Simulation summary

Sr3Al2SnO9 [P-3m1], Si substituting for Al, 16.7% Si / DFT (PBEsol) (remark: doubtful: the average over energy may be far from the value at the Fermi level itself, and can even change the other way) / density of states within about 0.4 eV of the Fermi energy: 0.503 states/eV per atom
GaBP₂ [P4̄m2, No. 115], Bi atom occupying a P lattice site, 1 in 16 / PET-OMat-S (machine-learned potential) / energy of substitution: 2.4 eV
AgAu3Al4S2Te6 [P1] / HSE06 hybrid DFT (remark: doubtful: it includes the strain energy of another functional's geometry) / energy relative to the composition-weighted average of Ag₂Al₂STe₃ and Au₂Al₂STe₃ in their P1 forms: -4.559 meV/atom
Mo₂C (molybdenum hemicarbide) [P3̄1m, No. 162] / r2SCAN meta-GGA / computed bandgap energy: 0.0 eV; vs measured: Mo2C (hexagonal, L'3 type, P63/mmc): band gap 0 eV (a metal, no gap)
Zn₅Cu₂Rh [C2/m, No. 12], neutral Rh-on-Zn antisite defect (next to 4 Cu, 2 Rh and 6 Zn), 32-atom cell, from the pure elements / HSE06 hybrid DFT (remark: doubtful: it includes the strain energy of another functional's geometry) / energy of formation: -0.2 eV
InTi₃N [C2/m, No. 12], (100)-oriented surface, 17.7 Å film / HSE06 hybrid DFT / density of states within about 0.2 eV of the Fermi energy: 0.491 states/eV per atom
VMo₃Se₇Te [Cm, No. 8], atomically thin sheet, 2 layers / r2SCAN+D3(BJ) / density of states within about 0.2 eV of the Fermi energy: 0.445 states/eV per atom
GaZn₂Sc₃ [P3̄m1, No. 164], (112̄0)-oriented surface, 9.3 Å film / DFT-LDA / computed bandgap energy: 0.0 eV
Al₂Pt₂LaMg [P3̄m1, No. 164], (101̄0)-oriented surface, 11.4 Å film / r2SCAN meta-GGA / surface energy per unit area: 1.7 J m⁻²
MnFe3Ni3 [R3m], Pt substituting for Ni (site 1 of 3), 8.33% Pt / DFT (PBEsol) (remark: doubtful) / density of states within about 0.4 eV of the Fermi energy: 1.404 states/eV per atom / spin polarization near the Fermi level: -18.45 % / total magnetic moment per cell: 20.97 μ_B / maximum local spin moment: 2.323 μ_B
PdCo₄Mn [P2/m, No. 10], (110)-oriented surface, 8.9 Å film / DFT (PBEsol) / work function: 4.6 eV
In₃N₂P [Cmc2₁, No. 36], Ti atom occupying an In lattice site (site 3 of 3), 1 in 12 / r2SCAN meta-GGA / density of states within about 0.4 eV of the Fermi energy: 0.082 states/eV per atom / spin polarization near the Fermi level: 60.98 % / total magnetic moment per cell: 0.778 μ_B / maximum local spin moment: 0.476 μ_B